First-principles data

compound  system  theory  remark  isotropic hyperfine parameter a for zirconium-91 [MHz]
m-ZrO2  Ta-for-Zr substitution neighboring a Ga-for-Zr substitution, charge +1, spin 1/2, about C1 symmetry, nucleus: Zr with 7 O at 2.04 to 2.27 Å, 2.27 Å from the atom with the most spin  PBEsol on HSE06 geometries  a lower, rearranged state exists; the isotropic part is numerically unsure by about 3 MHz; the isotropic part lacks core polarization  8.25